Calculated properties

compound & case & theory & remark & energy of the solute at its most stable segregation site minus that at an interstitial site in bulk CuAl$_2$ [eV] \\
\hline
F interstitial at the coincidence-site interface between θ-CuAl$_2$(001) (Al-terminated) and WC-type TaN(0001) (Ta-terminated) & 1 solute per 1.08 nm², 3:15 surface unit cell match, twist angle 15°, TaN strain 0.1% and -3.7% & DFT-r2SCAN & not checked against measurements; an idealized interface, with no sites tried inside the TaN & -0.66 \\